DFT results

| Compound | System | Theory | Remark | Result |
|---|---|---|---|---|
| Si–Cl bond cleavage in Si(OH)3-Cl by H2O in aqueous solution | in neat water with 3 additional explicit waters, associative route | PBE0-D3(BJ)/SMD//B3LYP-D4 | this method missed its lab check | Gibbs energy of the reactant complex relative to the separated reactants (25 °C) 1.2 kJ/mol; Gibbs energy of the first transition state relative to the separated reactants (Si-O forms, 25 °C) 43.1 kJ/mol; Gibbs energy of the intermediate relative to the separated reactants (adduct, 25 °C) 20.1 kJ/mol; Gibbs energy of the second transition state relative to the separated reactants (Si-Cl breaks, 25 °C) 21.3 kJ/mol; Gibbs energy of the product complex relative to the separated reactants (25 °C) -27.5 kJ/mol |
| clean W(110) | reaction HfCp(NMe2)3 → C11H22HfN3* + H* (by C-H scission; HfCp(NMe2)3 = (cyclopentadienyl)tris(dimethylamido)hafnium) at a full inhibitor layer of trimethylamine (bound by NMe3 → C3H8N* + ½ H2; 3.4 per nm²), 1.48 nm² supercell | rev-vdW-DF2//r²SCAN+rVV10 | not checked against measurements; the inhibitors move aside, over an unknown barrier | transition-state energy (relative to the separated reactants) 1.10 eV; activation barrier (from the adsorbed state) 1.73 eV; shift of the transition-state energy by the inhibitor (inhibited less uninhibited surface, each at its best site) 3.77 eV |